Pd8Sn2Te (I4/mmm)
functional: r2SCAN
volume: 17.0 Å3/atom

Zr3ScP4 (P2/c)
functional: r2SCAN
volume: 18.5 Å3/atom

NpRb2Br4Cl2 (C2/m)
functional: r2SCAN+U
volume: 34.9 Å3/atom

ZrMg3Sc4 (P4/mmm)
functional: r2SCAN
volume: 23.6 Å3/atom

C20H15N3O2 (P-1)
functional: r2SCAN+rVV10
volume: 9.7 Å3/atom

SnY8Ge5 (I-4)
functional: r2SCAN
volume: 25.4 Å3/atom

Zn3Pd2RhZr3 (P-62m)
functional: r2SCAN
volume: 17.0 Å3/atom

TaTlNa2O4 (I-42m)
functional: r2SCAN
volume: 16.6 Å3/atom

BaFe2C2 (I4/mmm)
functional: r2SCAN
volume: 14.2 Å3/atom

KPH4 (Cmcm)
functional: r2SCAN
volume: 17.0 Å3/atom

La4AgZn (P4/mmm)
functional: r2SCAN
volume: 30.9 Å3/atom

Sn6Ru4Sr (I-42m)
functional: r2SCAN
volume: 21.6 Å3/atom

In2ErTlBr6 (R3)
functional: r2SCAN+rVV10
volume: 34.7 Å3/atom

Eu2CaTeO6 (R-3)
functional: r2SCAN
volume: 13.9 Å3/atom

BiCdCl (Cm)
functional: r2SCAN+rVV10
volume: 30.2 Å3/atom

BaAg2In2 (I4/mmm)
functional: r2SCAN
volume: 27.0 Å3/atom

UFrCl5 (C2/m)
functional: r2SCAN+U
volume: 34.3 Å3/atom

RbAgMg2F6 (P4/mmm)
functional: r2SCAN
volume: 12.7 Å3/atom

SnCuBaAs2 (C2/m)
functional: r2SCAN+rVV10
volume: 25.0 Å3/atom

NiY2Ca (P4/mmm)
functional: r2SCAN
volume: 28.0 Å3/atom

AlZrY2 (Imm2)
functional: r2SCAN
volume: 25.8 Å3/atom

Ga5Sr (I4/mmm)
functional: r2SCAN
volume: 21.0 Å3/atom

Al6ZnAg3 (P-3m1)
functional: r2SCAN
volume: 16.2 Å3/atom

InTlCs2Br6 (P21/c)
functional: r2SCAN+rVV10
volume: 37.6 Å3/atom